First-principles data

Formula  Space group  System  Theory  Remark  a<sub>iso</sub>(²⁷Al) [MHz]  ²⁷Al anisotropic hyperfine constant b (A∥ = a + 2b) [MHz]
wurtzite AlN  P63mc  B on Al's site next to C on N's site, charge 0, spin 1/2, about C1 symmetry, nucleus: Al with 3 N at 1.87 to 1.91 Å and 1 C at 2.02 Å, 2.02 Å from the atom with the most spin  r2SCAN on HSE06 geometries  the isotropic part lacks core polarization  -0.43  6.09
α-Al<sub>2</sub>O<sub>3</sub>  -  C<sub>O</sub>–F<sub>O</sub> complex, charge 0, spin 1/2, about C1 symmetry, nucleus: Al with 4 O at 1.79 to 1.98 Å and 1 C at 1.93 Å, 1.93 Å from the atom with the most spin  r2SCAN on HSE06 geometries  the isotropic part lacks core polarization  29.1  4.50